Calculated properties

## Br loss from SiHBr2* to give SiHBr* and Br* on the Si-terminated (210) facet of HfSi (axis convention b < c < a)
harmonic transition-state theory on rev-vdW-DF2 results
remark: this method missed its lab check on barriers
log10 of the forward rate constant in s⁻¹ (200 °C): 12.0
log10 of the forward rate constant in s⁻¹ (300 °C): 12.1
log10 of the forward rate constant in s⁻¹ (400 °C): 12.2
log10 of the backward rate constant in s⁻¹ (300 °C, per site at unit coverages): 9.4

## In-Ga-O in the amorphous phase (In:Ga at. ratio 1:1), Ga atom (bonded to 4 O; 2.84 Å from the defect) at an O vacancy (charge +2; the missing O was bonded to 1 In and 2 Ga; nearest metals Ga at 2.2 Å, Ga at 2.3 Å, In at 2.5 Å, Ga at 2.8 Å and Ga at 3.6 Å)
LAK on r2SCAN geometries results
remark: such values missed their lab check; a learned potential made the glass
quadrupole coupling C_Q of ⁷¹Ga: 8.0 MHz

## amorphous In-Ga oxide (In:Ga = 3:1), In atom (with a share of the trapped electrons; neighbours O at 2.15, 2.23 and 2.44 Å; H at 1.99 Å; nearest metal In at 2.95 Å; 1.55 Å from the defect) at an O vacancy with one H 2.6 Å away (charge -1; as H on metal; the missing O was bonded to 3 In; the metals nearest to the vacant site are In at 1.6 Å, In at 2.2 Å, In at 2.5 Å, In at 2.8 Å and Ga at 3.0 Å)
r2SCAN results
remark: such values missed their lab check, which had only other elements; a learned potential made the glass; it may ionize in a larger cell; metals trap two of the electrons, and in HSE06 such forms are almost never as stable as charge +1
quadrupole coupling C_Q of ¹¹⁵In: -318 MHz
field-gradient asymmetry η: 0.54

## fragmentation of surface-bound CH2NH2 into CH2 and NH2 adsorbates on NiSi(010) (Ni and Si in the terminating layer, unit cell edges b < a < c)
rev-vdW-DF2 results
C-N distance in the transition state (breaking bond): 2.43 Å
magnitude of the transition state's imaginary frequency (rigid slab): 248 cm-1
net Bader charge on the adsorbate in the transition state: -1.29 e
zero-point correction to the forward barrier: -0.17 eV

## vacant O site near the interface of orthorhombic-phase HfO2(100) on amorphous SiO2, 0.6 Å into the amorphous SiO2 from interface 1, at a site bonded to 1 Hf + 1 Si
TASK results
remark: one site in one model; shallow levels aren't counted; the carrier is trapped on other atoms nearby
stable charge with the Fermi level at the VBM of orthorhombic HfO2: 2 e
stable charge with the Fermi level at the CBM of orthorhombic HfO2: -2 e

## InAlP2 (P-4m2), Mo on Al's site
HSE06 results
zero phonon line (electron capture at charge +1): 1.13 eV
relaxation energy (electron capture at charge +1): 0.10 eV
emission peak if radiative (electron capture at charge +1): 1.03 eV
emission width at 300 K (electron capture at charge +1): 0.17 eV

## ordered Hf0.5Zr0.5O2 (Pc), lanthanum atom occupying a hafnium lattice site, net spin 1 μB at charge 0 and 0 μB at charge -1
HSE06 results
remark: the same atoms are lower as another defect; such values missed their lab check
effective phonon energy (charge 0, along the 0/-1 configuration coordinate): 28 meV
relaxation energy (charge -1, from the geometry of charge 0): 1.44 eV
Huang Rhys factor (charge -1, from the geometry of charge 0): 42
effective phonon energy (charge -1, along the 0/-1 configuration coordinate): 30 meV
emission width at 0 K (electron capture at charge 0): 0.60 eV

## Ga-Zn-O in the amorphous phase (Ga:Zn at. ratio 2:1), O atom (bonded to 3 Ga; 3.41 Å from the defect) at interstitial H (charge -1; as a hydroxyl; nearest metals Ga at 2.4 Å, Ga at 2.4 Å, Ga at 2.7 Å, Zn at 2.8 Å and Ga at 3.1 Å)
LAK on r2SCAN geometries results
remark: such values missed their lab check; a learned potential made the glass; metals trap two of the electrons; includes a lasting rearrangement of the glass
quadrupole coupling C_Q of ¹⁷O: 5.73 MHz

## In-Ga-O in the amorphous phase (In:Ga at. ratio 1:2), O atom (bonded to 2 In and 1 Ga at 1.89 to 2.13 Å), defect-free, quenched sample 5
r2SCAN with semicore states results
remark: such values missed their lab check; a learned potential made the glass
quadrupole coupling C_Q of ¹⁷O: 4.27 MHz

## glassy Ga2O3, Ga atom (bonded to 4 O; 2.39 Å from the defect) at interstitial H (charge -1; as a hydroxyl; nearest metals Ga at 2.4 Å, Ga at 2.4 Å, Ga at 2.6 Å, Ga at 2.6 Å and Ga at 2.6 Å)
r2SCAN results
remark: not checked against measurements; a learned potential made the glass; metals trap two of the electrons; includes a lasting rearrangement of the glass; without the cell's charged background, about 0.2 eV higher per unit of positive charge; with the core hole its sign may differ
initial-state Ga 1s binding-energy shift (relative to its element's mean in the defect-free film): 0.00 eV
initial-state Ga 1s binding-energy shift (relative to the same atom without the defect): 0.12 eV

## α-Al2O3 (R-3c), Mg on Al's site next to Si on Al's site, charge +1, spin 1/2, about C1 symmetry, nucleus: Al with 6 O at 1.83 to 2.05 Å, 2.05 Å from the atom with the most spin
r2SCAN on HSE06 geometries results
quadrupole coupling eQVzz/h of ²⁷Al: 2.96 MHz
net spin on the atom (in its Voronoi cell): -0.005 electrons

## step ZrI4* + AlH2* → AlH2I* + ZrI3* on ZrAl3(110) (D0_23 structure, Al-terminated)
harmonic transition-state theory on optB88-vdW//rev-vdW-DF2 results
remark: the same calculation in rev-vdW-DF2 missed its lab check on barriers
log10 of the forward rate constant in s⁻¹ (200 °C, per site at unit coverages): 3.7
log10 of the forward rate constant in s⁻¹ (300 °C, per site at unit coverages): 5.3
log10 of the forward rate constant in s⁻¹ (400 °C, per site at unit coverages): 6.4
log10 of the backward rate constant in s⁻¹ (300 °C, per site at unit coverages): 5.5

## wurtzite Al0.67Sc0.33N(0001) film sandwiched between two W(110) electrodes under short-circuit boundary conditions, 8 cation planes thick, ordered alloy with zigzag chains of the rarer cation, bcc W strained to fit the film, abrupt single-domain model, with 1/3 N added for each outermost cation at its top interface, polarized away from the top interface
RPBE on r2SCAN+rVV10 geometries results
remark: the same calculation in HSE06 missed its lab check
electron barrier (interface that the polarization points away from): 1.08 eV
electron barrier (interface that the polarization points toward): 1.32 eV
hole barrier (interface that the polarization points away from): 1.90 eV
hole barrier (interface that the polarization points toward): 1.65 eV

## YCoSi2 (Cmcm)
RPBE results
remark: not checked against measurements
ballistic conductance per area (across the (111) plane): 0.687 ×10¹⁵ S/m²
ballistic conductance per area (mean over all planes): 0.587 ×10¹⁵ S/m²

## vacant O site near the boundary between non-crystalline La2O3 and non-crystalline SiO2, 4.6 Å into the amorphous SiO2 from interface 2, at a site bonded to 2 Si, Fermi level at the VBM of amorphous La2O3, against O2 molecules
r2SCAN results
remark: one site in one model; not checked against measurements
formation energy (charge 0): 5.30 eV
formation energy (charge -1): 9.14 eV

## amorphous Ga-Zn oxide (Ga:Zn = 1:5), O atom (neighbours Ga at 1.84 Å (which has 4 O), Zn at 1.93 Å (4 O), Zn at 2.03 Å (5 O), Zn at 2.04 Å (4 O); 3.05 Å from the defect) at interstitial H (charge -1; as H on metal; nearest metals Zn at 1.7 Å, Zn at 1.8 Å, Zn at 2.9 Å, Zn at 3.0 Å and Ga at 3.1 Å)
HSE06 on r2SCAN geometries results
remark: such values missed their lab check; a learned potential made the glass; usually not the lowest form at this charge
quadrupole coupling C_Q of ¹⁷O: 2.89 MHz
field-gradient asymmetry η: 0.75

## Ge(100)-(2×1):H with H–Ge–Ge–H dimers, Cl atom (in Cl3Si; bonded to Si; one of 3 alike) of the adsorbed product of the step Ge-H* + SiCl4 → Ge-SiCl3* + HCl, coverage 0.78 per nm²
r2SCAN on r2SCAN+rVV10 geometries results
remark: the product may have lower forms
Bader charge of Cl (ground state): -0.75 e
Bader charge of Cl (with the core hole, counting its charge): -0.02 e
adsorbate's gain of Bader electrons with the core hole (which overstates the charge transfer): 0.33

## decomposition of surface-bound (CH3)3CNH2 to surface-bound (CH3)3CNH and H on Mo(110) with 10.7 coadsorbed NH per nm², 1.12 nm² cell
r2SCAN+rVV10//rev-vdW-DF2 results
remark: the same calculation in rev-vdW-DF2 missed its lab check on clean surfaces' barriers
activation barrier from the adsorbed reactant: 1.22 eV
energy of the transition state relative to the gas-phase reactant: 0.46 eV
energy of the transition state less that on the clean surface, both relative to the gas: 1.26 eV

## cell of 16 CaO formula units in the NaCl structure with 8 Ba substituting for Ca, one quasi-random cell, stress-free, space group P1
DD-PBE0 on r2SCAN+rVV10 geometries results
remark: not checked against measurements
calculated band gap: 4.5 eV

## Mo–O bond cleavage in MoO2(OH)-OMoO2OH (a cluster model of MoO3) by H3PO4 in aqueous solution, 2 further explicit waters, etchant at 1 mol/L, a path on which the metal first binds the new group
LC-ωPBE-D3(BJ)/SMD//B3LYP-D4 results
remark: this method missed its lab check; includes the metal's uptake of water; the metal may hold too few waters; forms with a further bridge, which can be much lower, were left out
Gibbs energy of the reactant complex relative to the separated reactants (25 °C): -0.3 kJ/mol
Gibbs energy of the first transition state relative to the separated reactants (Mo-O forms and H transfer, 25 °C): 19.3 kJ/mol
Gibbs energy of the first intermediate relative to the separated reactants (with the bond whole and a new group other than water on the metal, 25 °C): -22.5 kJ/mol
Gibbs energy of the second transition state relative to the separated reactants (H transfer, 25 °C): 2.7 kJ/mol
Gibbs energy of the second intermediate relative to the separated reactants (with the bond whole and a new group other than water on the metal, 25 °C): -0.2 kJ/mol
Gibbs energy of the third transition state relative to the separated reactants (Mo-O breaks, 25 °C): 8.7 kJ/mol

## WO3 with an amorphous structure, one Ar atom, at one cell's lowest site, centred 3.15 Å from the nearest atom of the undisturbed glass, closest contact Ar to O 3.19 Å, at rest
r2SCAN+rVV10 results
remark: a learned potential made the glass; its cells are open ones, with large voids
harmonic wavenumber of the guest with the glass held still (highest mode): 70 cm-1
harmonic wavenumber of the guest with the glass held still (2nd highest mode): 40 cm-1
harmonic wavenumber of the guest with the glass held still (3rd highest mode): 20 cm-1

## Ni-site Pt in amorphous Ni50Zr50, mean over sites
RPBE on r2SCAN geometries results
remark: not checked against measurements; a learned potential made the glass; only 2 sites gave a value; sites were chosen for an easy hop of the host's atom
binding energy to a neighbouring Ni vacancy (positive if they attract): 0.07 eV
barrier to hop into a neighbouring Ni vacancy: 0.32 eV

## Si0.5Ge0.5(100)(2×1) with two H per dimer (one on each atom), etch step (*Ge)(*Si)(*SiH)GeF + HF(g) + H2O(g) → (*Ge)(*SiH)GeF2 + *SiH + H2O(g) (HF breaking the Ge-Si back bond, with H2O as the proton's relay), at the Ge that starts bonded to F at 1.77, Si at 2.40, Si at 2.47 and Ge at 2.44 Å, whose 2.40 Å bond breaks, 1.22 nm² cell
transition-state theory on r2SCAN+rVV10 results
remark: this method missed its lab check on barriers; one random arrangement of the alloy
log10 of the rate constant of crossing the barrier in s⁻¹ (from the adsorbed state, 25 °C): -15.8
log10 of the rate constant of crossing the barrier in s⁻¹ (from the adsorbed state, 250 °C): -4.2
log10 of the rate constant of crossing the barrier in s⁻¹ (from the adsorbed state, 600 °C): 2.0

## otherwise hydrogen-covered silicon (111) face, gain peak (mostly the Si-H stretch of SiH bonded to three Si) in the infrared difference spectrum (after less before, reacting groups only, field normal to the surface, 20 cm-1 line width) of the step SiHCl3(g) → SiHCl2* + Cl* (at two neighbouring top atoms (bare Si and bare Si)), 1.2 nm² cell
r2SCAN+rVV10 results
remark: the product may have lower forms
harmonic wavenumber: 2184 cm-1